Calculated properties

1. orthorhombic Sc<sub>4</sub>CuAg<sub>5</sub> (No. 65): SG4 enthalpy of formation -0.26 eV atom⁻¹
2. hexagonal ordered Zr<sub>0.5</sub>Ti<sub>0.5</sub>B<sub>2</sub> (11-20) (No. 191), film thickness 6.2 Å: DFT-PBEsol DOS near E<sub>F</sub> (about ±0.2 eV) 0.441 states/eV per atom